Calculated properties

formula; space group; case; theory; result
ScAl3O6; #148; -; MACE-MPA-0+D3(BJ) (machine-learned potential); lowest ω_opt(Γ) (< 0 if imaginary) 217.3 cm-1
PbRu2SnO6; P4/mmm; -; PET-OMat-S (machine-learned potential); mean atomic volume 12.6 Å3/atom
A15 V3Si; Pm-3n; -1% biaxial strain in the (001) plane; MACE-MPA-0 (machine-learned potential); "E_strained − E_unstrained 2.465 meV atom⁻¹; average in-plane normal stress (+ tensile, − compressive) -3.271 GPa"
Rb2NiAs2; #63; -; PBE; "a-axis length 6.941 Å; b-axis length 14.43 Å; cell length c 5.973 Å"